Computed values

Compound	Case	Method	Remark	Result
AlN(0001), with three F for every four top Al atoms	etch step *AlF + HF(g) → *AlF-F + H (on 1 N) (HF splitting its H-F bond), at a site with one Al that starts bonded to F at 1.67, N at 1.91, N at 1.93 and N at 1.93 Å, 1.00 nm² cell	RPBE//r²SCAN+rVV10	not checked against measurements; a higher saddle may lie on the way; the polar slab has an unscreened field; the saddle covers only a later part of the step	energy barrier from the adsorbed reactants to the transition state 1.34 eV; transition-state energy minus the sum of the isolated reactant energies 0.50 eV
a-C:H with 36 at.% H (modeled as C96H54)	reaction C=C + HCl → C(Cl)-CH of one molecule with one C=C bond, at a typical 1.36 Å C=C bond, attacked C bonded to 3 C, the other C bonded to 3 C at 117° and 117° to the bond	r²SCAN on r²SCAN+rVV10 geometries	the same calculation in r2SCAN+rVV10 missed its lab check on reaction energies; the glass is a bond-switching model	reaction energy relative to the gas-phase molecule and the pristine glass (negative = exothermic) 1.59 eV
amorphous In-Ga oxide (In:Ga = 1:5)	O atom (neighbours Ga at 1.86 Å (which has 4 O), Ga at 1.88 Å (5 O), Ga at 2.10 Å (5 O)), defect-free, quenched sample 2, 1 eV broadening, energy scale calibrated to ZnO's measured peak	LAK with a full core hole on r²SCAN geometries	such values missed their lab check; a learned potential made the glass	O K-edge absorption onset at a cross section of 0.25 Mb 532.41 eV; centroid energy of the O K-edge absorption spectrum between 528 and 548 eV 538.98 eV; O K-edge NEXAFS peak position (1st of 3) 534.4 eV; photon energy of O K-edge absorption peak 2 of 3 538.5 eV; energy of the 3rd of 3 absorption maxima at the oxygen K edge 546.3 eV
NH3* on CH2CHCHCH2-precovered Mo(110), 1.8 CH2CHCHCH2 nm⁻²	slab area 1.12 × 10⁻¹⁴ cm² per cell	rev-vdW-DF2	the layer has a lower arrangement that the search missed	Bader charge on the adsorbate (net) 0.03 e; Δφ on adsorption -0.47 eV; highest unscaled harmonic adsorbate frequency ω_max 3425 cm⁻¹